{"formula": "indium gallium zinc oxide", "sg": "P2/m", "case": "gallium self-interstitial (Gaᵢ), with its cations ordered, net spin 1 μB at charge +2 and 0 μB at charge +1, in a metastable form at charge +2", "xc": "HISS", "remark": "one charge is never the lowest (negative U); the same atoms are lower as another defect; such values missed their lab check", "E_rel (q = +2, from the q = +1 geometry) [eV]": 1.09, "Huang–Rhys factor for lattice relaxation after the charge-state change +1 → +2, evaluated in charge state +2": 21, "effective harmonic phonon energy of the q = +2 potential energy curve in the +2/+1 configuration coordinate diagram [meV]": 47, "E_rel (q = +1, from the q = +2 geometry) [eV]": 0.88, "Huang–Rhys factor for lattice relaxation after the charge-state change +2 → +1, evaluated in charge state +1": 18, "effective harmonic phonon energy of the q = +1 potential energy curve in the +2/+1 configuration coordinate diagram [meV]": 45}
{"formula": "InF₃ (011̄2)", "case": "reaction In(OCH3)* + F* + CH3OH(g) → In(OCH3)2* + HF(g) at a top In atom (originally bonded to 6 F), 1.17 nm² cell", "xc": "r2SCAN+rVV10", "remark": "not checked against measurements", "ΔE_uptake of the ligand [eV]": 0.23}
{"formula": "amorphous indium zinc oxide with an atomic In:Zn ratio of 2:1", "case": "O atom (bonded to 1 In and 3 Zn; 3.47 Å from the defect) at interstitial H (charge -1; as a hydroxyl; nearest metals Zn at 2.2 Å, In at 2.6 Å, Zn at 2.9 Å, In at 3.1 Å and In at 3.1 Å)", "xc": "DFT (r2SCAN)", "remark": "such values missed their lab check; a learned potential made the glass; the structure isn't a minimum in HSE06; it may ionize in a larger cell; metals trap two of the electrons, and in HSE06 such forms are almost never as stable as charge +1; includes a lasting rearrangement of the glass", "electric quadrupole coupling constant C_Q of the O-17 nucleus [MHz]": -1.12, "η_Q": 0.64}
{"formula": "Ruddlesden-Popper Sr3Ti2O7 with 2 Al for Ti and 1 O vacancy in 2 formula units", "case": "lowest arrangement found, stress-free, space group Cmmm, the ideal Ruddlesden-Popper cell's axes a ≤ b", "xc": "r2SCAN+rVV10", "remark": "not checked against measurements", "a [Å]": 3.808, "b lattice parameter [Å]": 3.808, "cell parameter along the c axis [Å]": 20.317, "V per formula unit [Å³]": 147.32, "mean octahedron–anion–octahedron bond angle [°]": 167.8}
{"formula": "single Ir adatom on bare CoSi2(111), ending in a Si-Co-Si trilayer", "xc": "r2SCAN+rVV10", "remark": "this method missed its lab check on barriers", "lowest hopping diffusion barrier [eV]": 2.390}
{"formula": "non-crystalline In–Ga–Zn oxide with [In]:[Ga]:[Zn] = 4:2:3", "case": "O atom (bonded to 1 In, 1 Ga and 2 Zn; 3.77 Å from the defect) at interstitial H (charge +1; as a hydroxyl; nearest metals Zn at 2.3 Å, Zn at 2.4 Å, In at 2.7 Å, In at 2.8 Å and Ga at 2.9 Å)", "xc": "HSE06 on r2SCAN geometries", "remark": "such values missed their lab check; a learned potential made the glass; the structure isn't a minimum in HSE06; includes a lasting rearrangement of the glass", "electric quadrupole coupling constant C_Q of the O-17 nucleus [MHz]": 5.51}
{"formula": "amorphous WO3 with 4.1 OH per nm² (a model of tungsten's native oxide)", "case": "reaction [C2H3O2]* + Ru(EtCp)2 → EtCp* + [C2H3O2]Ru(EtCp) (Ru(EtCp)2 = bis(ethylcyclopentadienyl)ruthenium) at a full inhibitor layer of acetic acid (bound by AcOH + OH* → C2H3O2* + H2O; 3.4 per nm²), less one molecule per cell,, 1.46 nm² cell, gas at 10 Pa", "xc": "transition-state theory on optB88-vdW//r2SCAN+rVV10", "remark": "not checked against measurements; a higher saddle may lie on the way; an inhibitor lifts off the surface, over an unknown barrier; from a constrained structure, not a true saddle; its electronic state is in doubt; may be too low, as electrons probably enter the slab's coarsely sampled conduction band; one patch of a glass that a learned potential made; with estimated vibrations", "log10 of the net turnover frequency in s⁻¹ at 150 °C, neglecting competing reactions": -29.4, "log10 of the net turnover frequency in s⁻¹ at 250 °C, neglecting competing reactions": -23.0, "log10 of the net turnover frequency in s⁻¹ at 350 °C, neglecting competing reactions": -18.8}
{"formula": "amorphous SiO2 with 4.1 OH per nm²", "case": "tetraisopropoxohafnium adsorbed on a full inhibitor layer of acetic acid (bound by AcOH + OH* → C2H3O2* + H2O; 3.4 per nm²), less one molecule per cell,, 1.45 nm² cell", "xc": "rev-vdW-DF2//r2SCAN+rVV10", "remark": "not checked against measurements; one patch of a glass that a learned potential made; the slab has a lower form", "molecular adsorption energy (negative if bound) [eV]": -1.44}